When MgCd2TeO6 (P21/c) is calculated with r2SCAN shifted to the HSE06 gap, the refractive index (589 nm, 14° from c) is 1.98, the refractive index for 589 nm light polarised parallel to the b-axis is 1.98 and the refractive index at 589 nm in a direction 21° from the a axis is 1.99.

When Ba2ThMg2Bi4 (C2/m) is calculated with r2SCAN+rVV10 shifted to the HSE06 gap, the refractive index (589 nm, 15° from c) is 4.01, the refractive index for 589 nm light polarised parallel to the b-axis is 4.50 and the refractive index at 589 nm in a direction 35° from the a axis is 4.56.

When Na2ZnU2(C2O4)6·4H2O (P-1) is calculated with r2SCAN+U shifted to the HSE06 gap, the refractive index at 589 nm in a direction 21° from the b axis is 1.66, the refractive index at 589 nm in a direction 40° from the a axis is 1.68 and the refractive index (589 nm, 26° from c) is 1.74.

We ran r2SCAN+rVV10 shifted to the HSE06 gap on Rb3Ac2ScS6 (C2/m) and found that its index of refraction at 589 nm for light polarized perpendicular to the ab-plane is 2.14, its refractive index for 589 nm light polarised parallel to the b-axis is 2.26 and its n (E ∥ a, λ = 589 nm) is 2.26.

When C9H11O3N (P1) is calculated with r2SCAN+rVV10 shifted to the HSE06 gap, the refractive index at 589 nm in a direction 50° from the a axis is 1.53, the refractive index (589 nm, 45° from c) is 1.79 and the refractive index at 589 nm in a direction 42° from the b axis is 1.90.

We ran r2SCAN+rVV10 shifted to the HSE06 gap on Cs3I2Cl (P-3m1) and found that its no(589 nm) is 1.70 and its nc(589 nm) is 1.71.

We ran r2SCAN+U+rVV10 shifted to the HSE06 gap on C6H10CoO6 (C2/c) and found that its nc(589 nm) is 1.63, its refractive index for 589 nm light polarised parallel to the b-axis is 1.66 and its n(589 nm) for E ⊥ bc is 1.84.

When CaAg2US4 (Cm) is calculated with r2SCAN shifted to the HSE06 gap, the refractive index (589 nm, 10° from c) is 2.56, the refractive index at 589 nm in a direction 35° from the a axis is 2.69 and the refractive index for 589 nm light polarised parallel to the b-axis is 2.93.

We ran r2SCAN shifted to the HSE06 gap on SrInAsO (P63mc) and found that its no(589 nm) is 3.19 and its nc(589 nm) is 2.50.

When ZnInAlTe4 (I-4) is calculated with r2SCAN shifted to the HSE06 gap + spin-orbit coupling, the no(589 nm) is 3.23 and the nc(589 nm) is 3.31.

We ran r2SCAN shifted to the HSE06 gap on Ca3Ga2P4 (Pnnm) and found that its n (E ∥ a, λ = 589 nm) is 3.12, its refractive index for 589 nm light polarised parallel to the b-axis is 3.39 and its nc(589 nm) is 3.35.

We ran r2SCAN+rVV10 shifted to the HSE06 gap on C14H14N2O3 (P-1) and found that its RI at 589 nm (almost normal to the bc plane) is 1.55, its refractive index (589 nm, 43° from c) is 1.92 and its refractive index at 589 nm in a direction 46° from the b axis is 2.30.

Experiment gives TlMnCl3 (G0, cubic perovskite, Pm-3m) a refractive index of 1.9459 (at 577 nm, 337 K) and a refractive index of 1.9527 (at 546.1 nm, 337 K). We ran r2SCAN+U+rVV10 shifted to the HSE06 gap on TlMnCl3 (Pnma) and found that its n (E ∥ a, λ = 589 nm) is 2.05, its refractive index for 589 nm light polarised parallel to the b-axis is 2.07 and its nc(589 nm) is 2.05.

We ran r2SCAN+rVV10 shifted to the HSE06 gap on C16H12BrNO3 (P-1) and found that its refractive index (589 nm, 46° from c) is 1.77, its refractive index at 589 nm in a direction 39° from the b axis is 1.80 and its refractive index at 589 nm in a direction 29° from the a axis is 2.04.

We ran r2SCAN+U shifted to the HSE06 gap on Na6MnF12 (P-1) and found that its refractive index (589 nm, 38° from c) is 1.45, its refractive index at 589 nm in a direction 42° from the a axis is 1.61 and its refractive index at 589 nm in a direction 36° from the b axis is 2.86.

When TlCeCoF6 (P-31c) is calculated with r2SCAN+U shifted to the HSE06 gap, the no(589 nm) is 1.55 and the nc(589 nm) is 1.52.